Simulation summary

formula; case; theory; remark; result
substitutional La on the Hf site in the TiN(001)/m-HfO2(010)/TiN(001) metal–insulator–metal stack; 2.8 Å from the electrode's outer plane at interface 1, at a site bonded to 7 O, 9.4×10¹³ per cm²; hybrid DFT (HSE06); one site in one model; "Bader electron transfer from the defect to the electrode -0.42; QTAIM atomic charge of La 2.18 e"
H on O's site in a stack of monoclinic ZrO2(010) between TiN(001) electrodes with 5.5 more O per nm²; 2.0 Å from the electrode's outer plane at interface 1, at a site bonded to 1 Ti + 2 Zr, 9.2×10¹³ per cm²; DFT (PBEsol); "one site in one model; the defect moves or rebonds away from this site; includes another atom's leaving its site"; "Bader electron transfer from the defect to the electrode 1.44; QTAIM atomic charge of H 0.62 e"